DFT results

A freestanding sheet of Te$_{2}$As$_{2}$S (space group R$\bar{3}$m, #166) (3L) was studied in HSE12s, where its electron affinity χ equals 3.92 eV.

a (100)-oriented ordered Ga$_{0.5}$Al$_{0.5}$N surface (space group Pca2$_{1}$, #29) (8.2 Å thick film) was studied in PBEsol, where its electron affinity χ equals 3.60 eV.